Computed values

compound & space group & case & theory & remark & result \\
\hline
monoclinic ordered Ge$_{0.5}$Sn$_{1.5}$SiN$_{4}$ & C2, #5 & +1.5% biaxial strain in the (001) plane & DFT (PBEsol) & - & hole effective mass m$_{h}$* harmonically averaged over directions 1.574 m_0; ΔE vs. the undeformed cell 4.625 meV per atom; mean in-plane stress σ$_{∥}$ (positive = tensile) 4.453 GPa \\
KInBrI & R3m & at 1.5 GPa & DFT (PBEsol) & - & hole effective mass m$_{h}$* harmonically averaged over directions 0.816 m_0 \\
monoclinic AsB$_{3}$O$_{6}$ & C2, #5 & +2% uniaxial strain along [001] & r2SCAN meta-GGA & - & hole effective mass m$_{h}$* harmonically averaged over directions 3.464 m_0; ΔE vs. the undeformed cell 1.830 meV per atom; σ$_{uniaxial}$ (tensile > 0) 3.209 GPa \\
tetragonal ordered Sr$_{0.5}$Ca$_{0.5}$SnO$_{3}$ & P4/mmm, #123 & on the lattice of SrPbSn2O6 & r2SCAN meta-GGA & doubtful & hole effective mass m$_{h}$* harmonically averaged over directions 1.062 m_0 \\
Cs5LiS6 & Amm2 & - & DFT (PBE) & doubtful & hole effective mass m$_{h}$* harmonically averaged over directions 2.674 m_0 \\
BaSnHf2O6 & P4/mmm & - & DFT (PBE) & doubtful & hole effective mass m$_{h}$* harmonically averaged over directions 1.443 m_0 \\
tetragonal ordered Ba$_{0.5}$Sr$_{0.5}$TiO$_{3}$ & P4/mmm, #123 & +3% biaxial strain in the (001) plane & DFT (PBE) & doubtful & hole effective mass m$_{h}$* harmonically averaged over directions 1.198 m_0 \\
tetragonal ordered SnZr$_{0.5}$Ti$_{0.5}$O$_{3}$ & P4mm, #99 & - & DFT (PBEsol) & - & hole effective mass m$_{h}$* harmonically averaged over directions 0.474 m_0; total energy with respect to the Pmm2 structure -8.80 meV per atom \\
Pb2HfTiO6 & Imm2 & - & DFT (PBEsol) & - & hole effective mass m$_{h}$* harmonically averaged over directions 0.492 m_0 \\
alpha-Si3N4 & P31c & +1.5% shear strain between [1-100] and [0001] & DFT (PBE) & doubtful & hole effective mass m$_{h}$* harmonically averaged over directions 1.422 m_0 \\
rhombohedral NaBiZr$_{2}$O$_{6}$ & R3, #146 & - & r²SCAN+rVV10 & - & hole effective mass m$_{h}$* harmonically averaged over directions 3.444 m_0 \\
monoclinic Sn$_{2}$OF$_{2}$ & C2/m, #12 & -2.25% uniaxial strain along [001], other dimensions held & rev-vdW-DF2 & doubtful: the k-points may have missed a band edge, or a crossing of bands & hole effective mass m$_{h}$* harmonically averaged over directions 0.953 m_0 \\
Ge2SeTe & Pmn21 & - & rev-vdW-DF2 & doubtful: the gap is so narrow that the bands may be inverted & hole effective mass m$_{h}$* harmonically averaged over directions 0.256 m_0 \\
cotunnite (PbCl$_{2}$) & - & - & DFT (PBEsol) & - & hole effective mass m$_{h}$* harmonically averaged over directions 3.311 m_0 \\
monoclinic ordered In$_{0.5}$Ga$_{0.5}$AlSe$_{3}$ & Cm, #8 & - & DFT-LDA & doubtful & hole effective mass m$_{h}$* harmonically averaged over directions 0.662 m_0 \\
orthorhombic Ta$_{2}$O$_{5}$ & Pmm2, #25 & -0.5% uniaxial strain along [001] & r2SCAN meta-GGA & - & hole effective mass m$_{h}$* harmonically averaged over directions 1.803 m_0; ΔE vs. the undeformed cell 0.346 meV per atom; σ$_{uniaxial}$ (tensile > 0) -1.682 GPa \\
rhombohedral ordered In$_{1.5}$Al$_{0.5}$O$_{3}$ & R3, #146 & - & DFT (PBE) & doubtful & hole effective mass m$_{h}$* harmonically averaged over directions 1.725 m_0 \\
rhombohedral ordered MgSn$_{0.5}$Ge$_{0.5}$O$_{3}$ & R3, #146 & +2% biaxial strain in the (11-20) plane, other dimensions held & DFT (PBE) & doubtful & hole effective mass m$_{h}$* harmonically averaged over directions 2.017 m_0 \\
InScO3 & Cm & - & DFT (PBEsol) & - & hole effective mass m$_{h}$* harmonically averaged over directions 3.008 m_0 \\
AgBiF4 & R-3m & on the lattice of NaBiF4 & r²SCAN+D3(BJ) & doubtful & hole effective mass m$_{h}$* harmonically averaged over directions 3.369 m_0 \\
monoclinic AgHgAsS$_{3}$ & Cc, #9 & +0.5% biaxial strain in the (001) plane & PBE+D3 & - & hole effective mass m$_{h}$* harmonically averaged over directions 1.179 m_0 \\
tetragonal LaYScAlO$_{6}$ & I$\bar{4}$, #82 & - & DFT (PBEsol) & - & hole effective mass m$_{h}$* harmonically averaged over directions 1.103 m_0 \\
trigonal Ge$_{2}$SbScTe$_{5}$ & P3m1, #156 & - & rVV10 & - & hole effective mass m$_{h}$* harmonically averaged over directions 0.155 m_0 \\
alpha-quartz SiO2 & P3121 & -2.4% biaxial strain in the (0001) plane & revPBE & doubtful & hole effective mass m$_{h}$* harmonically averaged over directions 3.530 m_0 \\
HgZn5S6 & Pm & on the lattice of HgZn5Se6 & rSCAN & - & hole effective mass m$_{h}$* harmonically averaged over directions 0.396 m_0 \\
InI & - & nanosheet, +1% uniaxial strain in its plane, at right angles to a shortest lattice vector & DFT-LDA & - & hole effective mass m$_{h}$* harmonically averaged over directions 0.225 m_0; ΔE vs. the undeformed cell 0.101 meV per atom; 2D uniaxial stress σ (positive in tension) 0.064 N/m \\
tetragonal RbLaSn$_{2}$O$_{6}$ & P4/mmm, #123 & - & DFT (PBEsol) & doubtful & hole effective mass m$_{h}$* harmonically averaged over directions 1.971 m_0 \\
cubic Pb$_{2}$YNbO$_{6}$ & Fm$\bar{3}$m, #225 & - & DFT-LDA & doubtful & hole effective mass m$_{h}$* harmonically averaged over directions 0.754 m_0 \\
Mg2Hg3SeTe4 & Imm2 & - & r2SCAN meta-GGA & - & hole effective mass m$_{h}$* harmonically averaged over directions 0.142 m_0 \\
Ba3SrNb2O9 & P-3m1 & - & DFT-LDA & - & hole effective mass m$_{h}$* harmonically averaged over directions 1.624 m_0 \\
Ge3Si3N8 & Imm2 & +2% biaxial strain in the (001) plane & GLLB-SC & - & hole effective mass m$_{h}$* harmonically averaged over directions 1.020 m_0 \\
trigonal ZrSnS$_{3}$Se & P3m1, #156 & - & GLLB-SC & - & hole effective mass m$_{h}$* harmonically averaged over directions 0.386 m_0 \\